We ran RPBE//r2SCAN+rVV10 on the reaction H(surface) + HBr(g) → Br(surface) + H2(g) on germanium (100)-(2×1) with a single hydrogen on each dimer atom, after 1.6 H per nm² are replaced by bromine (in-plane supercell area: 1.28 nm2) (remark: r2SCAN+rVV10 missed its lab check on metals) and found that its avg. reaction energy, zero to current coverage is -0.72 eV and its mean energy of reaction for raising the coverage from 0.8 per nm² to this value is -0.71 eV.